- Mg3ZnSe4 [Pm-3m]: PET-OMat-S (machine-learned potential) (remark: doubtful: the cell and its end members may not have kept one structure) energy of mixing from MgSe and ZnSe in the Fm-3m structure 4.055 meV/atom